Calculated properties

1. β-Si3N4 (space group P63/m), Hg on Si's site, net spin 1 μB at charge -1 and 0 μB at charge -2: HSE06 (-/2-) thermodynamic transition level above the valence band edge 1.54 eV, (-/2-) thermodynamic transition level below the conduction band edge 4.23 eV
2. SiH₂Cl* ⟶ SiH₂* + Cl* at the Ni-terminated (100) facet of δ-phase Ni₂Si (lattice constants b < a < c): optB88-vdW//rev-vdW-DF2 (remark: not checked against measurements) ΔE of reaction with adsorbates at infinite separation 0.17 eV
3. amorphous In-Ga-Zn-O (In:Ga:Zn = 3:1:1), O atom (neighbours Ga at 1.88 Å (which has 4 O), In at 2.10 Å (4 O), In at 2.12 Å (5 O); 2.56 Å from the defect) at an O vacancy (charge +2; the missing O was bonded to 3 In; nearest metals In at 2.6 Å, In at 2.6 Å, In at 2.7 Å, In at 3.1 Å and In at 3.5 Å): LAK ΔSCF on r²SCAN geometries (remark: not checked against measurements; a learned potential made the glass; without the cell's charged background, about 0.2 eV higher per unit of positive charge) core-electron binding energy shift ΔCEBE of O 1s from the O mean in the defect-free film 0.84 eV
4. abstraction reaction CoCl₂ + H → CoCl + HCl in the gas phase: transition-state theory with Eckart tunneling on PBE0-D3(BJ)//ωB97X-D3(BJ) (remark: not checked against measurements; in ωB97M-V at 300 °C it's limited by collisions, so only an upper bound; overstated, as the saddle lies below the reactants) log10 rate constant (cm3 molecule-1 s-1, 100 °C, high-P limit) -8.7, log10 rate constant (cm3 molecule-1 s-1, 200 °C, high-P limit) -8.6, log10 rate constant (cm3 molecule-1 s-1, 300 °C, high-P limit) -8.6, log10 rate constant (cm3 molecule-1 s-1, 400 °C, high-P limit) -8.5
5. complex of MoF₄ with CH₃F produced in the gas-phase abstraction reaction between MoF₅ and CH₃, triplet state: ωB97X-D3(BJ) ΔS(298 K, 1 bar) relative to separated reactants -126.4 J/(mol K), sum of Hirshfeld charges on the atoms of the first reactant -0.24 e, total spin population on the atoms of the first reactant 1.99
6. Au(CO)⁺ + Cl + 2e⁻ channel in electron ionization of gaseous AuCl(CO): CCSD(T)//ωB97X-D3(BJ) (remark: not checked against measurements) thermodynamic energy threshold E_thr at 0 K 12.14 eV
7. GeS₂ in the amorphous state, one He atom, energetically preferred site in one glass model, centered 3.11 Å from the nearest atom of the unperturbed network, closest approach He–S at 3.15 Å: r²SCAN+rVV10 (remark: not checked against measurements; a learned potential made the glass) dissolution energy (referenced to the free gas, negative if favorable) 0.00 eV, change in zero-point energy on dissolution 0.02 eV
8. orthorhombic nickel monosilicide (NiSi) (space group Pnma, No. 62), random distribution of Pt on the Ni sublattice, c = 6.2/100 per lattice site, or 12% relative to Ni sites only, static ions, directional average: LDA + Kubo-Greenwood on PBEsol geometries (remark: not checked against measurements; the extrapolation to zero broadening is over 20% unsure) residual electrical resistivity 12.5 μΩ cm, residual resistivity per unit defect concentration 2.0 μΩ cm per % of sites
9. intermediate 2 of the aqueous B(OH)₂-NHSiH₃ + HF reaction (B-N bond breaking, cluster model of SiBN), 3 further explicit waters, etchant at 1 mol/L, associative path; at this point: adduct: B3LYP-D4/C-PCM length of the B–N bond to the leaving group 1.618 Å, new-bond length d(B–F) 1.433 Å, angle of the new bond relative to the bond to the leaving group 105 °
10. the gas-phase dissociative ionization e⁻ + SnClI2 → SnI2 + Cl⁺ + 2 e⁻: ωB97M-V//ωB97X-D3(BJ) (remark: not checked against measurements) thermodynamic energy threshold E_thr at 0 K 15.12 eV
11. dissociative electron attachment to gas-phase MoCl₃I yielding I⁻ and MoCl₃: PBE0-D3(BJ)//ωB97X-D3(BJ) (remark: not checked against measurements) thermodynamic energy threshold E_thr at 0 K -0.77 eV
12. reaction AlCpCl* → Al(Cp)* + Cl* on Al-terminated RuAl(100): r²SCAN+rVV10//rev-vdW-DF2 (remark: this method puts whole depositions too far uphill) ΔE of reaction with adsorbates at infinite separation 0.55 eV